crystal; space group; theory; remark; result
MnCoIr2 intermetallic; I-4m2, No. 119; r²SCAN; -; formation energy -0.1 eV/atom
h-Fe7C3; -; r²SCAN; metallic, and in good metals electrons carry most of the heat; "bulk over shear modulus 2.51; longitudinal sound speed 6.95 km/s; transverse sound speed 3.55 km/s; mean sound speed 3.97 km/s; Debye temperature 566 K; minimum lattice thermal conductivity 1.8 W/(m K)"
La3Mg; I4/mmm; r²SCAN; -; "reflectance (450 nm) 66 %; reflectance (550 nm) 73 %; reflectance (633 nm) 72 %; reflectance (650 nm) 72 %"
Ca3Au2Sn4 intermetallic; C2/m, No. 12; r²SCAN; -; "absorption of a small sphere in water (400 to 700 nm) 15 μm²/μm³; absorption of a small sphere in water (700 to 1350 nm) 5.0 μm²/μm³"